Simulation summary

At the r²SCAN+rVV10 level, hexagonal Hg2CdF6 [P-62m] shows an average volume per atom of 12.2 Å³ per atom.